Computed values

With one-shot HSE06 on r²SCAN+rVV10 orbitals and geometries, we obtain for a free-standing (100) film of 6 cation layers cut from non-polar orthorhombic (Pbcn) HfO2 (indexed on a 4.9 × 5.7 × 5.2 Å cell, at -3% biaxial strain, bare) (remark: this method missed its lab check; it may have no barrier to the lower form; only metastable; the k-mesh can miss a band edge) an ionisation energy (from the bulk band edge, face with the higher vacuum level) of 9.04 eV and an ionisation energy (from the bulk band edge, face with the lower vacuum level) of 8.80 eV.
Calculations on Cu(hfac)(vtms) adsorbed on Al/Cu-terminated η2-CuAl(001) (axes b < c < a) (hfac: hexafluoroacetylacetonate, vtms: vinyltrimethylsilane, SiC5H12) with rev-vdW-DF2 (remark: this method missed its lab check) yield an adsorption energy (negative if bound) of -3.68 eV and a formation energy (against Cu(s), CH4(g), SiH4(g), H2O(g), HF(g) and H2(g)) of 9.24 eV.
With a collision-limit estimate on ωB97M-V//PBE0-D3(BJ), we obtain for the gas-phase reaction Sc(OMe)3 → Sc(OMe)2 + OMe (remark: not checked against measurements) a log10 of an upper bound on the high-pressure rate constant in s⁻¹ (200 °C) of -33.1, a log10 of an upper bound on the high-pressure rate constant in s⁻¹ (300 °C) of -24.0 and a log10 of an upper bound on the high-pressure rate constant in s⁻¹ (400 °C) of -17.7.
With DFT (r2SCAN), we obtain for the Ta-N pair (Ta on Ru's site and interstitial N) in Ru (P6_3/mmc, no. 194) (96-site supercell, 3.63 Å apart, sharing 2 host neighbours, N beside 6 Ru) a change in the relaxation volume on pairing of 0.0 Å³, a largest displacement of a host atom of 0.14 Å, a Bader charge of Ta of 1.36 e, a shortest Ta-Ru distance of 2.66 Å, a displacement of Ta off the lattice site of 0.02 Å and a Bader charge of N of -1.09 e.